We ran rVV10 on Ag substituting for Mo in MoO3-II in P21/m (1 in 8) and found that its net spin magnetization integrated over the cell is 3 μ_B and its highest spin moment of any atom is 1.595 μ_B.
When Au6Zn8Ga in R-3 is calculated with PBEsol, the ΔHf is -0.18 eV per atom.
We ran HSE06 on neutral interstitial La (La_{i}) in Au4Ga3InLa2 in P-4m2 (30-atom cell, μi = μi(pure element)) (remark: doubtful: it includes the strain energy of another functional's geometry) and found that its ΔEf is 2.25 eV.
When an atomically thin sheet of GaIn3SSe3 is calculated with PBEsol, the electron affinity (EA) is 4.38 eV.
When neutral interstitial As (As_{i}) in Al5As3Se3 in Pm (33-atom cell, μi = μi(pure element)) is calculated with MACE-MPA-0 (machine-learned potential), the ΔEf is 1.73 eV.
We ran r²SCAN on In4LaScY2 in R-3m and found that its cell parameter a is 5.313 Å and its unit cell dimension c is 26.23 Å.
We ran PBEsol on the (001) surface of NaErCl4 in P2/c (10.2 Å film) and found that its E_surf is 0.30 J m⁻².
When Sc2Si3(100) in Fdd2 (9.0 Å thick film) is calculated with HSE06, the calculated band gap Eg is 0.00 eV.
We ran PBEsol on zinc-blende BePo(110) (12.3 Å thick film) and found that its electron affinity (EA) is 3.50 eV.
When Zn2SnS4 in P-42m is calculated with HSE06, the mean atomic volume is 22.5 Å³ per atom.
When CNbTi2(010) in C2/m (10.6 Å thick film) is calculated with r²SCAN, the E_surf is 2.65 J m⁻².
We ran r²SCAN on Pb substituting for Sc (PbSc) in ScTe in P63/mmc (1 out of 16) and found that its ΔE_sub is 2.65 eV.